Calculated properties

At the r2SCAN+U level, BiCu2O2(PO4) (No. 62) shows a bulk modulus B of 113 GPa.
At the r²SCAN level, Sr2Ge2Si (No. 63) shows an E_f of -0.54 eV atom⁻¹.
According to r²SCAN, Li4CoFeS4 (lithium cobalt iron sulfide) (No. 111) has an E_f of -1.01 eV atom⁻¹.
At the r2SCAN+U level, LaNi2NO5 (No. 2) shows a mean atomic volume of 12.6 A^3/atom.
At the r2SCAN+U level, AlV3O6 (aluminum vanadium oxide) (No. 206) shows a theoretical density of 4.59 g/cc and a decomposition energy ΔE_d (compound minus competing phases) of 15 meV per atom.
At the r²SCAN level, AcMnN2 (P1) shows a net spin moment of 0.00 μB per atom.
At the r²SCAN level, Fe2AlB2 (P4/mbm) shows an energy of the lowest non-altermagnetic order relative to the lowest altermagnetic order of -218.2 meV per magnetic atom.
At the r2SCAN+rVV10 level, InMoO6 (P21/m) shows a mean atomic volume of 14.7 A^3/atom.
According to r2SCAN+rVV10, MgGeBi2 (No. 115) has a net spin moment of 0.00 μB per atom.
According to r2SCAN+rVV10, PtV2Te3 (platinum vanadium telluride) (No. 12) has a theoretical density of 7.53 g/cc, a decomposition energy ΔE_d (compound minus competing phases) of 86 meV per atom, a cohesive energy per atom of 4.40 eV atom⁻¹ and a total DOS at the Fermi energy of 0.28 per eV per atom.
At the r²SCAN level, MnAlSi2 (manganese aluminum silicide) (No. 63) shows a net spin moment of 0.00 μB per atom.
According to GGA-PBEsol, CoPd5CuGaS2 (No. 21) has a mean atomic volume of 13.9 A^3/atom.
According to r²SCAN, Ti2GaSi (titanium gallium silicide) (No. 127) has a theoretical density of 5.21 g/cc, a decomposition energy ΔE_d (compound minus competing phases) of 14 meV per atom, a cohesive energy per atom of 4.89 eV atom⁻¹ and a total DOS at the Fermi energy of 0.55 per eV per atom.
According to r2SCAN+rVV10, NbCo2As3 (C2/m) has a mean atomic volume of 15.0 A^3/atom.
At the GW (G0W0 from HSE06) level, CuAu-I InAlAs2 shows a calculated VBM–CBM gap of 1.86 eV.
At the r²SCAN level, ScGaO2 (scandium gallium oxide) (No. 11) shows a mean atomic volume of 14.7 A^3/atom.
At the r²SCAN level, Ba3MoOSe4 (No. 8) shows a mean atomic volume of 28.6 A^3/atom.
At the r²SCAN level, FeAgAl2 (Fm-3m) shows an E_f of -0.06 eV atom⁻¹.
At the r2SCAN+rVV10 level, Zn2Sc2S5 (zinc scandium sulfide) (No. 139) shows a theoretical density of 3.72 g/cc, a decomposition energy ΔE_d (compound minus competing phases) of 245 meV per atom and a cohesive energy per atom of 4.44 eV atom⁻¹.
At the r²SCAN level, Mn4N3 (manganese nitride) (No. 139) shows a mean atomic volume of 10.1 A^3/atom.
According to r2SCAN+rVV10, In2GeS5 (No. 2) has a mean atomic volume of 22.2 A^3/atom.
At the r²SCAN level, La2ZrO5 (C2/m) shows a calculated minimum vertical gap between the valence and conduction bands of 4.26 eV.
At the HSE level, SiB2CS2 (No. 160) shows a calculated VBM–CBM gap of 2.84 eV.
At the the RPA on formation and cohesion (on r2SCAN's orbitals) level, BeMoO4 (beryllium molybdenum oxide) (No. 82) shows a formation energy E_f at the RPA level of -2.21 eV atom⁻¹ and a RPA atomization energy per atom of 5.44 eV atom⁻¹.